Simulation summary

crystal & space group & case & theory & ionization energy [eV] \\
\hline
BSb & F-43m & (110) surface, 9.2 Å film & HSE03 & 5.02 \\
CrMn$_{2}$O$_{6}$ & - & free-standing 2D crystal & DFT-PBE & 7.24 \\
HfZrNi$_{2}$Sn$_{2}$(11$\bar{2}$0) surface & R3m & film thickness 8.5 Å & DFT-PBE & 3.75 \\
orthorhombic magnesium silicon nitride(100) surface & - & film thickness 13.3 Å & DFT-PBE & 4.78 \\